Calculated properties

gas-phase reaction SiH4 + H2O → SiH3(OH) + H2; transition-state theory on CCSD(T)//PBE0-D3(BJ) (remark: not checked against measurements; the barrier from the reactants' complex may be much higher); base-10 logarithm of the per-molecule reaction rate in s⁻¹ at 200 °C and p(co-reactant) = 100 Pa: -14.4; base-10 logarithm of the per-molecule reaction rate in s⁻¹ at 300 °C and p(co-reactant) = 100 Pa: -11.2; base-10 logarithm of the per-molecule reaction rate in s⁻¹ at 400 °C and p(co-reactant) = 100 Pa: -8.9
polar orthorhombic (Pca21) HfO2, (101) film at -2% biaxial strain, uniform polarization reversal through the tetragonal structure; HSE06 on r2SCAN+rVV10 geometries; calculated E_gap (at the transition state): 6.50 eV
intermediate in the aqueous cleavage of the Si-N bond of Si(NHSiH3)(NH2)2-NH2 (a cluster model of silicon nitride) by HF2⁻, 3 further explicit waters, etchant at 1 mol/L, associative path; at this point: adduct; B3LYP-D4/C-PCM; d(Si–N) for the bond to the leaving group: 2.004 Å; Si-F bond length (entering group): 1.733 Å; entering group–reaction centre–leaving group bond angle: 179 degrees
CF3 adsorbed on bare cubic TaN(100), distorted, coverage 0.65 per nm², intact; r2SCAN+rVV10 (remark: the thin slab distorts; the surface is metastable, as it has a lower form; at best metastable, as a reacted form is lower in r2SCAN+rVV10; a bond of the surface opens); shortest adsorbate–surface F–Ta distance: 2.28 Å; shortest adsorbate–surface C–N distance: 1.30 Å; largest adsorption-induced change in C-F bond length: 0.188 Å
Mo(111) with an adlayer of N atoms, 1.2 nm² cell; optB88-vdW//rev-vdW-DF2; average formation energy per adsorbed species at 0.8 per square nanometre, relative to N2 in the gas phase: -1.52 eV; average formation energy per adsorbed species at 5.8 per square nanometre, relative to N2 in the gas phase: -1.57 eV
gaseous ZrEtCl, name: chloro(ethyl)zirconium; ωB97M-V//ωB97X-D3(BJ) (remark: not checked against measurements); negative-ion vertical detachment energy: 1.01 eV
electron-attachment-induced cleavage of vapor-phase GaH3(NH3) into neutral GaH2(NH3) and the atomic hydrogen anion; ωB97M-V//ωB97X-D3(BJ) (remark: not checked against measurements); minimum energy thermochemically required for the reaction at 0 K: 2.78 eV
GaN, interstitial F, charge -1, no free-carrier scattering, 1e20 defects/cm³, averaged over directions; HSE06 (partly with r2SCAN force constants) + T-matrix and Boltzmann transport (remark: the same calculation in r2SCAN missed its lab check on dopants that give free carriers; the defect's scattering is probably a little low); lattice thermal conductivity at room temperature with defect scattering from force-constant changes only (defect mass neglected): 171 W/(m K)
protolytic cleavage of a ligand from ScCl3 by CH3CH(CH3)OH yielding Sc(CH3CH(CH3)O)Cl2 and HCl in the gas phase; CCSD(T)//ωB97X-D3(BJ) (remark: the same calculation in ωB97M-V missed its lab check on transition metals' reaction enthalpies); reaction enthalpy ΔHr (298 K): 3.3 kJ/mol
hydrogenated amorphous SiCN with 21 atomic percent hydrogen (simulated as Si46N32C26H28), one He atom, at one cell's bottleneck, in a ring of 9 Si, 5 C and 4 N atoms, centred 1.21 Å from the nearest atom of the undisturbed glass, closest contact He to H 1.74 Å; r2SCAN+rVV10 (remark: not checked against measurements; the glass is a bond-switching model; bonds of the glass change); activation energy for permeation, from the gas phase to the top of the easiest path through the glass: 1.15 eV; migration barrier from the lowest-energy site to the highest saddle point on the most favorable path through the glass: 1.16 eV; change in the permeation barrier due to zero-point motion: 0.06 eV
clean amorphous InGaZnO4, Zr atom (bonded to 3 N and 5 C, and to O of the surface) of intact adsorbed ZrCp(NMe2)3, coverage 0.86 per nm²; PBEsol ΔSCF on r2SCAN+rVV10 geometries (remark: not checked against measurements; one small patch, and a learned potential made the glass; at best metastable, as a reacted form is lower; less sure for a transition metal in a compound); core-level Zr 3d5/2 binding-energy shift (relative to Zr bonded to 3 N and 5 C in gaseous ZrCp(NMe2)3): 1.28 eV
gas-phase reaction InH2F → InH + HF; transition-state theory on CCSD(T)//PBE0-D3(BJ) (remark: not checked against measurements); log10 of the high-pressure-limit rate constant in s⁻¹ at 200 °C: -6.3; log10 of the high-pressure-limit rate constant in s⁻¹ at 300 °C: -2.8; log10 of the high-pressure-limit rate constant in s⁻¹ at 400 °C: -0.4
CH3NH2* decomposition to CH2NH2* + H* on the Si termination of C49-TiSi2(021) in the a < c < b cell setting; harmonic transition-state theory on r2SCAN+rVV10//rev-vdW-DF2 (remark: the same calculation in rev-vdW-DF2 missed its lab check on barriers); decadic logarithm of the forward rate coefficient in s⁻¹ at 200 °C: 0.5; decadic logarithm of the forward rate coefficient in s⁻¹ at 300 °C: 2.4; decadic logarithm of the forward rate coefficient in s⁻¹ at 400 °C: 3.8; lg(k_rev/s⁻¹) at 300 °C, site-normalised, unit coverages: -2.0; log10 of the reactive sticking coefficient at 300 °C: -4.9
gas-phase dissociative electron attachment e⁻ + AlMe(SH) → AlMe + SH⁻; ωB97M-V//ωB97X-D3(BJ) (remark: not checked against measurements); minimum energy thermochemically required for the reaction at 0 K: 0.17 eV
atomic N on the Al-terminated θ-CuAl2(001) surface, 1.4 N atoms/nm², most stable site; rev-vdW-DF2; N height above the topmost atoms of the clean surface: 1.06 Å; nearest-neighbor N–Al distance: 1.84 Å; net charge on nitrogen (Bader partitioning): -2.22 e
the reaction cyclo[C(CH2CH3)(SiH3)CHCHCHCH]* → (EtCp)* + SiH3* on Ni-terminated δ-Ni2Si(100) (axes b < a < c); rev-vdW-DF2 (remark: it probably has a faster way to split); C-Si bond length in the transition state (breaking bond): 2.68 Å; abs(ν_imag) at the TS, rigid slab: 269 1/cm; net charge on the adsorbate at the saddle point (Bader partitioning): 0.01 e; ZPE(TS) − ZPE(reactant state): -0.10 eV
amorphous ternary oxide containing indium and gallium in a mole ratio of 3 to 1, O atom (bonded to 3 In and 1 Ga; 2.70 Å from the defect) at interstitial H (charge -1; as a hydroxyl; nearest metals In at 2.6 Å, Ga at 2.8 Å, Ga at 2.8 Å, In at 2.9 Å and Ga at 3.0 Å); HSE06 on r2SCAN geometries (remark: such values missed their lab check; a learned potential made the glass; it may ionize in a larger cell; metals trap two of the electrons, and in HSE06 such forms are almost never as stable as charge +1; the sign means little, as η is near 1); ¹⁷O quadrupole coupling C_Q (eQV_zz/h): 2.93 MHz
elementary step Co(CO)3* → Co(CO)2* + CO* on CoSi2(110) with mixed Co/Si termination; RPBE//rev-vdW-DF2 (remark: this method puts whole depositions too far uphill); reaction energy at infinite separation of the adsorbed species: -0.39 eV
4H-SiC, Fe-for-Si substitution, 4H polytype, charge +2, spin 1, on the hexagonal site of Si, about C3v symmetry, nucleus: C with 1 Fe at 1.91 Å and 3 Si at 1.92 to 1.93 Å, 1.91 Å from the atom with the most spin; HSE06 (remark: may be spin-contaminated); ¹³C hyperfine tensor eigenvalue with the smallest absolute value: -6.44 MHz; ¹³C hyperfine principal value A2 (intermediate in magnitude): -6.44 MHz; ¹³C hyperfine tensor eigenvalue with the largest absolute value: -25.9 MHz; core-polarization correction to the ¹³C Fermi-contact hyperfine coupling: 9.25 MHz
Si3Ge:Sb (P-4m2, [Sb] = 3.8×10²⁰ cm⁻³, 3.12% of Ge sites), ordered alloy, periodic array of neutral dopants, at the undoped r2SCAN lattice, no spin-orbit coupling; TASK on r2SCAN geometries (remark: not checked against measurements); calculated energy gap of the pure host crystal: 0.757 eV
amorphous 1:3:2 indium-gallium-zinc oxide, O atom (bonded to 2 In and 2 Zn; 2.86 Å from the defect) at an O vacancy holding one H (charge -1; as H on metal; the missing O was bonded to 1 In, 1 Ga and 1 Zn; nearest metals Zn at 1.8 Å, In at 2.3 Å, Ga at 2.8 Å, Zn at 3.2 Å and Ga at 3.5 Å); r2SCAN (remark: not checked against measurements; a learned potential made the glass; metals trap two of the electrons, and in HSE06 such forms are almost never as stable as charge +1; includes a lasting rearrangement of the glass; without the cell's charged background, about 0.2 eV higher per unit of positive charge; with the core hole its sign may differ); initial-state oxygen 1s core-electron binding energy minus its mean value in the film without defects: 0.04 eV; O 1s BE shift (initial state only, same atom, defective minus pristine): -0.12 eV
In2Pd8Se (space group P4/mmm, No. 123), r2SCAN structure; r2SCAN + SOC; vF (Fermi-surface average): 4.93 ×10⁵ m/s
protolytic equilibrium [Hf(HO2)(OH)3(H2O)2] ⇌ [Hf(O2)(OH)3(H2O)2]⁻ + H⁺ in aqueous medium, ligand, in any protonation state: peroxide; r2SCAN-D4/SMD//B3LYP-D4 with 12 explicit outer waters (remark: the same calculation in ωB97M-V/SMD missed its lab check; the method's mean absolute error on like measurements is 2.6 log units); acidity constant pK_a at 25 °C: 4.1
gas-phase dissociative ionization e⁻ + SeCl(NMe2) → Se(NMe2)⁺ + Cl + 2 e⁻; CCSD(T)//ωB97X-D3(BJ) (remark: not checked against measurements); minimum energy thermochemically required for the reaction at 0 K: 10.14 eV